Calculated properties

At the RPBE level, orthorhombic Al<sub>8</sub>Cu<sub>3</sub>Pt (space group C222) shows an average DOS within approximately ±0.4 eV of the Fermi level of 0.368 states/eV per atom.

At the AM05 level, gamma-cobalt orthosilicate shows an average DOS within approximately ±0.4 eV of the Fermi level of 0.575 states/eV per atom, a spin polarization near E<sub>F</sub> of -97.06 % and a maximum site-projected spin moment of 2.570 μ_B. When Co2SiO4 (olivine, Pnma) is measured, the ordered moment is 3.86 μB (single crystal, for Co, 2.5 K, Co1 site (0,0,0), total moment, single-crystal neutron diffraction).

At the r²SCAN level, orthorhombic Ru<sub>3</sub>WO<sub>8</sub> (space group Pmmm) (+1% equibiaxial strain in (001), other strain components zero) shows an average DOS within approximately ±0.4 eV of the Fermi level of 0.683 states/eV per atom, a total energy per atom referenced to zero strain of 4.427 meV atom⁻¹ and a mean in-plane normal stress in the tension-positive convention of 6.927 GPa.

At the r²SCAN level, monoclinic Pd<sub>2</sub>Co<sub>3</sub>Si<sub>10</sub> (space group C2/m) shows an average DOS within approximately ±0.4 eV of the Fermi level of 0.213 states/eV per atom.

At the DFT-LDA level, orthorhombic Co<sub>11</sub>Rh (space group Pmm2) (external pressure of 10 GPa) shows an average DOS within approximately ±0.4 eV of the Fermi level of 1.321 states/eV per atom, a spin polarization near E<sub>F</sub> of -1.48 % and a maximum site-projected spin moment of 1.556 μ_B.

At the GGA-PBE level, tetragonal Al<sub>8</sub>Cu<sub>4</sub>Y (space group I4/mmm) (+2% equibiaxial strain in (100), other strain components zero) shows an average DOS within approximately ±0.4 eV of the Fermi level of 0.292 states/eV per atom and a total energy per atom referenced to zero strain of 8.183 meV atom⁻¹.

According to GGA-PBE, Ta3MoS5Se3 (space group Cm) (remark: doubtful) has an average DOS within approximately ±0.4 eV of the Fermi level of 0.536 states/eV per atom.

At the r²SCAN level, monoclinic NbTaP<sub>2</sub> (space group Pm) shows an average DOS within approximately ±0.4 eV of the Fermi level of 0.443 states/eV per atom.

At the GGA-PBEsol level, cubic Ni<sub>2</sub>CuO<sub>4</sub> (space group Fd-3m) ((001) in-plane biaxial strain of -0.8%) (remark: doubtful) shows an average DOS within approximately ±0.4 eV of the Fermi level of 0.559 states/eV per atom, a spin polarization near E<sub>F</sub> of 34.66 % and a mean in-plane normal stress in the tension-positive convention of -1.002 GPa.

According to GGA-PBEsol, Fe2W (space group P63/mmc) (remark: doubtful) has an average DOS within approximately ±0.4 eV of the Fermi level of 1.168 states/eV per atom, a spin polarization near E<sub>F</sub> of 6.57 % and a maximum site-projected spin moment of 1.023 μ_B.

At the DFT-LDA level, hexagonal NiCuS<sub>2</sub> (space group P-6m2) shows an average DOS within approximately ±0.4 eV of the Fermi level of 0.767 states/eV per atom and a maximum site-projected spin moment of 0.000 μ_B.

At the GGA-PBE level, orthorhombic Co<sub>2</sub>SrO<sub>3</sub> (space group Cmmm) (ferromagnetically ordered) shows an average DOS within approximately ±0.4 eV of the Fermi level of 0.852 states/eV per atom, a spin polarization near E<sub>F</sub> of -69.03 % and a maximum site-projected spin moment of 1.455 μ_B.

At the DFT-LDA level, monoclinic Cu<sub>5</sub>In<sub>3</sub>O<sub>4</sub> (space group C2/m) shows an average DOS within approximately ±0.4 eV of the Fermi level of 0.203 states/eV per atom.

According to vdW-DF-C09, hexagonal Al<sub>3</sub>Zr<sub>4</sub>C<sub>6</sub> (space group P6<sub>3</sub>/mmc) (external pressure of 2.5 GPa) has an average DOS within approximately ±0.4 eV of the Fermi level of 0.096 states/eV per atom.

According to PBE+D3(BJ), hexagonal W<sub>2</sub>NbTaSe<sub>8</sub> (space group P-6m2) (-0.5% uniaxial deformation along [11-20]) has an average DOS within approximately ±0.4 eV of the Fermi level of 0.377 states/eV per atom, a total energy per atom referenced to zero strain of 0.303 meV atom⁻¹ and a longitudinal stress in uniaxial tension (+) or compression (−) of -0.828 GPa.

At the DFT-LDA level, monoclinic TiZrSi<sub>4</sub> (space group C2/m) (+1% equibiaxial strain in (010), other strain components zero) shows an average DOS within approximately ±0.4 eV of the Fermi level of 0.323 states/eV per atom.